Simulation summary

## the gas-phase protolysis Nb(CH3)3Cl2 + HI → Nb(CH3)2Cl2I + CH4
ωB97X-D3(BJ) results
singlet TS entropy relative to isolated reactants (T = 298 K, p = 1 bar): -157.0 J/(mol K)
zero-point energy of the singlet transition state relative to the separated reactants: 5.1 kJ/mol

## gas-phase reaction TaF4I + HI → TaF3I2 + HF
ωB97X-D3(BJ) results
singlet TS entropy relative to isolated reactants (T = 298 K, p = 1 bar): -153.5 J/(mol K)
zero-point energy of the singlet transition state relative to the separated reactants: -0.4 kJ/mol

## gas-phase reaction Ir(iPr-amd)3 + H2O → Ir(OH)(iPr-amd)2 + HiPr-amd, iPr-amd: N,N'-diisopropylacetamidinato
PBE0-D3(BJ) results
remark: not checked against measurements; the saddle lies below the separated products; the barrier from the reactants' complex may be much higher
Eyring activation entropy of one step at 298 K and 1 bar, with separated reactants as reference: -141 J/(mol K)

## gas-phase abstraction reaction Rh(C5H4C2H5)(CO)2 + CH3 → Rh(cyclo[C(CHCH3)CHCHCHCH])(CO)2 + CH4
ωB97X-D3(BJ) results
ΔS‡(298 K, 1 bar) relative to separated reactants on the doublet surface: -137.5 J/(mol K)
change in zero-point energy on going from the free reactants to the doublet transition state: -3.2 kJ/mol

## gas-phase reaction SiCl(CH3)3 + HBr → SiBr(CH3)3 + HCl
ωB97X-D3(BJ) results
singlet TS entropy relative to isolated reactants (T = 298 K, p = 1 bar): -138.1 J/(mol K)
zero-point energy of the singlet transition state relative to the separated reactants: 1.6 kJ/mol

## gas-phase proton-transfer ligand exchange between WOCl4 and CH3CH(CH3)OH forming WO(CH3CH(CH3)O)Cl3 + HCl
ωB97X-D3(BJ) results
singlet TS entropy relative to isolated reactants (T = 298 K, p = 1 bar): -176.7 J/(mol K)
zero-point energy of the singlet transition state relative to the separated reactants: -9.6 kJ/mol

## CuI + H2O → CuH(OH)I (gas phase, oxidative addition)
ωB97X-D3(BJ) results
entropy of activation at 298 K and 1 bar relative to the separated reactants on the triplet path: -107.9 J/(mol K)
ZPE(TS) − ZPE(separated reactants) for the triplet channel: -13.2 kJ/mol

## the gas-phase ligand exchange HfH2Cl2 + SiH4 → HfH3Cl + SiH3Cl
ωB97X-D3(BJ) results
singlet TS entropy relative to isolated reactants (T = 298 K, p = 1 bar): -151.8 J/(mol K)
zero-point energy of the singlet transition state relative to the separated reactants: 10.0 kJ/mol

## gas-phase protolysis Ni(CH2CHCH2)Cp + CH3C(O)OH → Ni(CH2CHCH2)(CH3C(O)O) + CpH
ωB97X-D3(BJ) results
singlet TS entropy relative to isolated reactants (T = 298 K, p = 1 bar): -175.4 J/(mol K)
zero-point energy of the singlet transition state relative to the separated reactants: -11.5 kJ/mol

## ligand-exchange pathway from RuF5 + GeH4 to RuHF4 + GeH3F in the gas phase
ωB97X-D3(BJ) results
ΔS‡(298 K, 1 bar), quartet surface, from separated reactants: -139.3 J/(mol K)
ΔZPE‡, quartet, vs. separated reactants: 7.2 kJ/mol

## gas-phase oxidative addition NbHCp2 + H2O → NbH2Cp2(OH)
ωB97X-D3(BJ) results
singlet TS entropy relative to isolated reactants (T = 298 K, p = 1 bar): -165.3 J/(mol K)
zero-point energy of the singlet transition state relative to the separated reactants: 2.2 kJ/mol

## gas-phase ligand exchange SiH2I2 + SiH2I2 → SiHI3 + SiH3I
ωB97X-D3(BJ) results
singlet TS entropy relative to isolated reactants (T = 298 K, p = 1 bar): -173.3 J/(mol K)
zero-point energy of the singlet transition state relative to the separated reactants: 0.6 kJ/mol